DFT results

α-alumina (R-3c, no. 167), complex of a Cl atom occupying an O lattice site and a Ga atom occupying an Al lattice site, charge +2, spin 1/2, about C1 symmetry, nucleus: Al with 6 O at 1.83 to 1.98 Å, 1.94 Å from the atom with the most spin
functional: hybrid DFT (HSE06)
remark: the isotropic part lacks core polarization
isotropic ²⁷Al HFCC: -13.0 MHz
²⁷Al anisotropic hyperfine constant b (A∥ = a + 2b): 0.83 MHz

wurtzite AlN (P63mc), B on Al's site next to a vacancy of N, charge +2, spin 1/2, about Cs symmetry, nucleus: Al with 4 N at 1.88 to 1.91 Å, 3.0 Å from the atom with the most spin, mean of 2 alike
functional: DD-PBE0 on HSE06 geometries
remark: the isotropic part lacks core polarization
isotropic ²⁷Al HFCC: 11.6 MHz
²⁷Al anisotropic hyperfine constant b (A∥ = a + 2b): 0.87 MHz